We ran DFT-r2SCAN on PdRuNb (space group Cmcm) and found that its intensity reflection coefficient at 450 nm is 62 %, its intensity reflection coefficient at 550 nm is 62 %, its intensity reflection coefficient at 633 nm is 60 % and its intensity reflection coefficient at 650 nm is 60 %.

We ran DFT-r2SCAN on Ga3PtNb12 (space group Pmmm) and found that its intensity reflection coefficient at 450 nm is 57 %, its intensity reflection coefficient at 550 nm is 63 %, its intensity reflection coefficient at 633 nm is 65 % and its intensity reflection coefficient at 650 nm is 65 %.

When YAgAs2 (space group P4/nmm) is calculated with DFT-r2SCAN, the intensity reflection coefficient at 450 nm is 41 %, the intensity reflection coefficient at 550 nm is 46 %, the intensity reflection coefficient at 633 nm is 48 % and the intensity reflection coefficient at 650 nm is 48 %.

When ZnRu5Y6 (space group Immm) is calculated with DFT-r2SCAN, the intensity reflection coefficient at 450 nm is 39 %, the intensity reflection coefficient at 550 nm is 47 %, the intensity reflection coefficient at 633 nm is 55 % and the intensity reflection coefficient at 650 nm is 57 %.

We ran DFT-r2SCAN on RhCo5 (space group Cmmm) and found that its intensity reflection coefficient at 450 nm is 62 %, its intensity reflection coefficient at 550 nm is 65 %, its intensity reflection coefficient at 633 nm is 64 % and its intensity reflection coefficient at 650 nm is 64 %.

We ran DFT-r2SCAN on Nb2YbRb2O7 (space group I4/mmm) and found that its intensity reflection coefficient at 450 nm is 12 %, its intensity reflection coefficient at 550 nm is 11 %, its intensity reflection coefficient at 633 nm is 11 % and its intensity reflection coefficient at 650 nm is 11 %.

We ran DFT-r2SCAN on Ba2Pd4AgGa3 (space group P-4m2) and found that its intensity reflection coefficient at 450 nm is 44 %, its intensity reflection coefficient at 550 nm is 58 %, its intensity reflection coefficient at 633 nm is 57 % and its intensity reflection coefficient at 650 nm is 58 %.

We ran DFT-r2SCAN on Cu2AuSi (space group Pnma) and found that its intensity reflection coefficient at 450 nm is 54 %, its intensity reflection coefficient at 550 nm is 54 %, its intensity reflection coefficient at 633 nm is 54 % and its intensity reflection coefficient at 650 nm is 54 %.

When GaZnPdCa (space group R3m) is calculated with DFT-r2SCAN, the intensity reflection coefficient at 450 nm is 43 %, the intensity reflection coefficient at 550 nm is 66 %, the intensity reflection coefficient at 633 nm is 72 % and the intensity reflection coefficient at 650 nm is 72 %.

We ran DFT-r2SCAN on Cu5Pt6Ge (space group Cmmm) and found that its intensity reflection coefficient at 450 nm is 56 %, its intensity reflection coefficient at 550 nm is 56 %, its intensity reflection coefficient at 633 nm is 59 % and its intensity reflection coefficient at 650 nm is 59 %.

We ran DFT-r2SCAN on Zn3RuY4 (space group P4/mmm) and found that its intensity reflection coefficient at 450 nm is 44 %, its intensity reflection coefficient at 550 nm is 48 %, its intensity reflection coefficient at 633 nm is 51 % and its intensity reflection coefficient at 650 nm is 52 %.

We ran DFT-r2SCAN on CaPt2In5 (space group Immm) and found that its intensity reflection coefficient at 450 nm is 59 %, its intensity reflection coefficient at 550 nm is 63 %, its intensity reflection coefficient at 633 nm is 65 % and its intensity reflection coefficient at 650 nm is 66 %.